Calculated properties

Ba2Cu2HfS5 [C2/m]; r²SCAN; vib. free energy (50 K) 31 meV atom⁻¹; vib. free energy (100 K) 26 meV atom⁻¹; vib. free energy (200 K) 6 meV atom⁻¹; vib. free energy (298 K) -26 meV atom⁻¹; vib. free energy (600 K) -164 meV atom⁻¹; vib. free energy (1000 K) -407 meV atom⁻¹